First-principles data

tetragonal La4PSe3 (space group I4/mmm, No. 139) was studied in r2SCAN, where its phonon-limited resistivity at 300 K along the best direction in r2SCAN equals 18.36 μΩ cm. triclinic PbBrCl3 (space group P-1, No. 2) was studied in DD-RSH-CAM with spin-orbit coupling, where its theoretical band gap equals 4.01 eV. Within r2SCAN, La3BBi (space group Pm-3m) is found to have a net moment of 0.00 μB/atom. Within HSE06, on the structure from r2SCAN+rVV10, cubic Li4Br3Cl (space group Pm-3m, No. 221) is found to have an electronic permittivity in HSE06 of 3.17.